At the RPBE//rev-vdW-DF2 level, the reaction Ru(C2H5)Cp(CO)2* → Ru(C2H5)(CO)2* + (Cp)* on Ru(0001) precovered with 5.0 C2H5 per nm² (1.59 nm² of surface per periodic cell) (remark: the layer rearranges into a higher form than its reference, and a lower one may exist; the search may have missed a lower arrangement of the layer; only an estimate, as no saddle converged) shows an ETS relative to the gas-phase reactant of 3.69 eV.
According to rev-vdW-DF2, the reaction HCOOH* → COOH* + H* on Mo(110) precovered with 1.7 (CH3)3CN per nm² (1.75 nm² cell) (remark: this method missed its lab check on clean surfaces' barriers; any barrier to entering the layer is left out) has an ETS relative to the gas-phase reactant of -1.38 eV.
At the rev-vdW-DF2 level, the surface reaction Rh(hfac)(CO)₂* -> Rh(CF₃C(O)CC(CF₃)O)(CO)₂* + H* over the (111) facet of Rh precovered with 23.5 B per nm² (1.57 nm² cell, hfac: hexafluoroacetylacetonate) (remark: this method missed its lab check on clean surfaces' barriers; the layer has a lower arrangement that the search missed; the barrier may be too high, as the path starts above the reactants' lowest state; the surface itself rearranges; the layer rearranges into a higher form than its reference, and a lower one may exist; the search may have missed a lower arrangement of the layer; only an estimate, as no saddle converged) shows an ETS relative to the gas-phase reactant of -1.40 eV and a change in transition-state energy from the clean surface, with both energies relative to the gas of 0.62 eV.